Calculated properties

When ZrWSe3Te (space group P3m1) (at 4 GPa) is calculated with r2SCAN+rVV10, the theoretical band gap is 0.0 eV.
When KScO2 (space group P63/mmc) is calculated with DFT-r2SCAN, the ρ_calc is 3.510 g cm⁻³, the mean distance to the closest neighbouring atom is 2.293 Å, the unit-cell edge length a is 3.220 Å, the unit-cell parameter c is 12.23 Å and the mean distance d_avg of the 6 nearest atoms from the K site is 2.706 Å. Experiment gives KScO2 (α-NaFeO2 type, R-3m) a density of 3.46 g/cm³ (powder).
We ran DFT-r2SCAN on Zn2SnSiSbAs3 (space group P1) and found that its hole eff. mass (directional harmonic avg.) is 0.118 m_e.
We ran DFT (LDA) on SrCaHgF6 (space group Imm2) (remark: doubtful: it includes the strain energy of another functional's geometry) and found that its formation energy is -3.3 eV per atom.
When rubidium azide (space group R-3m) (at the lattice parameters of KN3) is calculated with WC, the theoretical direct band gap is 4.321 eV.
When In6AlAs6Sb (space group R3m) is calculated with rev-vdW-DF2 (remark: doubtful: it includes the strain energy of another functional's geometry), the formation energy is -0.2 eV per atom.
When CaMnCl6 (space group C2) is calculated with r2SCAN+rVV10, the maximum site-projected spin moment is 2.993 μB.
When PbSi2CGe2 (space group Imm2) (on the lattice of SnSi2CGe2) is calculated with BEEF-vdW, the density of states N(E) averaged over approximately E_F ± 0.2 eV is 0.271 states/eV per atom.
When ZnAl2SnAs4 (space group I-42m) is calculated with DFT-PBEsol, the theoretical direct band gap is 0.747 eV.
When Mg2NiN2 (space group C2/m) (+3% biaxial (001) strain at constant perpendicular cell length) is calculated with DFT-HSE06, the strain-induced change in total energy is 18.37 meV per atom and the average in-plane stress (tensile positive) is 7.495 GPa.
When CsCuSe (space group Cmcm) (uniaxial strain ∥ [100]: -1.2%) is calculated with DFT (LDA), the strain-induced change in total energy is 0.330 meV per atom and the axial stress under uniaxial loading (tensile positive) is -0.260 GPa.
When MgCd2C3N6 (space group C2/m) is calculated with PET-OMAD-S (machine-learned potential), the K_0 is 95 GPa.
We ran DFT-r2SCAN on Au3VS2Te2 (space group Cmm2) (remark: without LO-TO splitting) and found that its highest Γ-point phonon frequency is 389 cm-1.
We ran MS-B86bl on LaCu2BiO2Se2 (space group P4mm) and found that its formation energy is -1.2 eV per atom.
When Si2C3 (space group C2/m) is calculated with DFT-r2SCAN, the theoretical band gap is 1.3 eV.
When Ni3PdC (space group Pm-3m) is calculated with HISS, the theoretical band gap is 0.0 eV.
When In2AlGaSe4 (space group I-42m) (at the lattice parameters of In2AlGaTe4) is calculated with DFT-r2SCAN, the softest optical mode frequency at q = 0 (negative if unstable) is -49.61 cm-1.
When PdAuAgCu (space group P4mm) is calculated with DFT-HSE06, the C13 is 123.6 GPa, the C33 is 141.6 GPa, the C44 is 65.03 GPa, the ν_H is 0.373, the speed of sound (longitudinal, polycrystalline) is 3.739 km s⁻¹ and the transverse acoustic velocity v_T in polycrystalline form is 1.681 km s⁻¹.
We ran r2SCAN+D3(BJ)-ATM on BaAu2O4 (space group I41/a) (uniaxial strain ∥ [001]: +1.2%) and found that its static dielectric constant κ is 10.
When CuSiAsS (space group R3m) is calculated with DFT-r2SCAN (remark: without LO-TO splitting), the highest Γ-point phonon frequency is 562 cm-1.
When V2In3 (space group C2/m) is calculated with DFT-HSE06, the K_0 is 89 GPa.
When MgLaY (space group I4mm) is calculated with r2SCAN+rVV10, the avg. Fermi velocity v_F is 2.062 10⁵ m/s.
When chalcopyrite cadmium germanium diarsenide is calculated with revM11, the theoretical band gap is 4.0 eV. In the lab, it shows a band gap of 0.55 eV (chalcopyrite).
When CrRu2In (space group R-3m) is calculated with optB88-vdW (remark: not the ground state), the magnetic moment is 0.0 Bohr magnetons per atom.
We ran DFT-r2SCAN on Ba3BeN2O (space group P4/mmm) and found that its average volume per atom is 21 A^3/atom.
When Ga3PAs2 (space group Imm2) is calculated with DFT-r2SCAN (remark: without LO-TO splitting), the highest Γ-point phonon frequency is 360 cm-1.
We ran DFT-PBEsol on SrBiSe3 (space group C2/m) and found that its static dielectric constant κ is 34.
We ran DFT-PBEsol on SnGeO4 (space group I-4m2) (ε_biax = +1% in the (001) plane) and found that its average volume per atom is 12 A^3/atom.
We ran TASK on Ba2NiPdO6 (space group P-3m1) (remark: doubtful) and found that its hole eff. mass (directional harmonic avg.) is 2.250 m_e.
We ran DFT-r2SCAN on Ta2WTiC4 (space group Amm2) and found that its formation energy is -0.3 eV per atom.
When α-germanium(II) telluride (space group R3m) ([11-20], [1-100] shear strain component = +3.6%) is calculated with DFT-r2SCAN, the mean distance to the closest neighbouring atom is 2.789 Å, the distance from tellurium to the closest atom in its first coordination shell is 2.789 Å and the longest center-to-vertex distance in the Te coordination polyhedron is 3.342 Å.
We ran DFT-r2SCAN on Mg2CdZn3O6 (space group P3m1) and found that its formation energy is -1.9 eV per atom.